{"formula": "monoclinic HfO2", "sg": "P21/c, monoclinic", "case": "N_O center, on O bonded to 3 Hf at 2.08 Å on average, magnetization 0 μB per cell at charge +3 and 1 μB per cell at charge +2, not the lowest-energy form at charge +2", "xc": "r2SCAN + one-dimensional multiphonon theory with HSE06 coupling", "remark": "one charge is never the lowest (negative U); a lower electronic state was found; the carrier changes its orbital on the way; one vibration describes it poorly; the host also self-traps holes; the repulsion is overstated; such values missed their lab check badly, and real capture can be far faster", "direct multiphonon capture cross-section at 300 K (hole capture at charge +2) [cm²]": 2.4e-23}